With r2SCAN molecular dynamics, we obtain for the recoil ejection of F from the surface of H-passivated Si(100)-2×1 (one H on every dimer atom) after an uptake of 0.8 HF/nm² (single trajectory, topmost F bonded to 1 surface Si atom and given 7.33 eV of kinetic energy along the outward normal, 1.18 nm² supercell, T = 0 K) a gain in potential energy (at 6.47 fs) of 1.40 eV, a gain in potential energy (at 13.98 fs) of 3.00 eV, a gain in potential energy (at 22.8 fs) of 4.17 eV, a gain in potential energy (at 33.3 fs) of 4.98 eV, a gain in potential energy (at 45.3 fs) of 5.54 eV and a gain in potential energy (at 60.3 fs) of 5.79 eV.
With r2SCAN molecular dynamics, we obtain for one impact of a neutral 50 eV Ar atom on amorphous SiO2 (1.4 free OH nm⁻²) (incident at 75° from the normal, on a line that passes 1.57 Å from O 0.6 Å below the top and 1.87 Å from O 0.4 Å below the top, slab at 0 K, depths below the host's highest atom, negative above it) (remark: one trajectory, not a mean; a learned potential made the glass) a gain in potential energy (at 23.7 fs) of 5.33 eV, a gain in potential energy (at 26.4 fs) of 5.36 eV, a gain in potential energy (at 40.4 fs) of 6.90 eV, a gain in potential energy (at 54.6 fs) of 5.73 eV, a gain in potential energy (at 64 fs) of 5.86 eV and a gain in potential energy (at 78.1 fs) of 4.81 eV.
Calculations on one impact of a neutral 6.8 eV Xe atom on bare Pt(111) (incident at 45° from the normal, on a line that passes 1.40 Å from Pt at the top and 1.12 Å from Pt at the top, slab at 0 K, depths below the host's highest atom, negative above it) with r2SCAN molecular dynamics (remark: one trajectory, not a mean) yield a gain in potential energy (at 1.3 fs) of -0.06 eV, a gain in potential energy (at 24 fs) of -0.10 eV, a gain in potential energy (at 44.4 fs) of -0.11 eV, a gain in potential energy (at 64.8 fs) of 0.02 eV, a gain in potential energy (at 85.7 fs) of 0.51 eV and a gain in potential energy (at 107.9 fs) of 1.67 eV.
With r2SCAN molecular dynamics, we obtain for the recoil ejection of CuCl from the surface of initially clean Cu(110) with 1.4 Cl atoms added per nm² (kick along the outward normal to the group CuCl as a whole with ligands that it shared with its neighbours, which has 7 Cu-Cu and 1 Cl-Cu bonds to the surface and whose Cu lies 1.83 Å below the highest atom, 0.72 nm² cell at 0 K, one trajectory after a recoil of 4.452 eV) a gain in potential energy (at 273.79 fs) of 4.06 eV.